| Compound | Symmetry | Method | Remark | Result |
|---|---|---|---|---|
| BaAlInSe<sub>2</sub>Te<sub>2</sub> | Ama2 | PBEsol | - | m<sub>h</sub>* (harmonic average over directions) 0.704 m0; G<sub>VRH</sub> 12.69 GPa; VRH Young's modulus 32.44 GPa; Γ-point frequency of the computational cell's topmost phonon branch 340.4 cm-1; enthalpy of mixing ΔH<sub>mix</sub> from the Cccm end members BaAl<sub>2</sub>Se<sub>2</sub>Te<sub>2</sub> and BaIn<sub>2</sub>Se<sub>2</sub>Te<sub>2</sub> 4.004 meV per atom; Poisson's ratio (Voigt–Reuss–Hill average) 0.278 |
| half-Heusler NbIrSn | - | HSE06 | - | formation energy from the elements -0.75 eV/atom |
| MgLa<sub>3</sub>N | Pm-3m | MACE-MPA-0 (machine-learned potential) | - | bulk modulus K 48 GPa |
| Rb<sub>2</sub>AuAs | Cmcm | PET-OMAD-S+D3(BJ) (machine-learned potential) | without LO-TO splitting | highest phonon wavenumber at q = 0 (without LO–TO splitting) 219 cm-1 |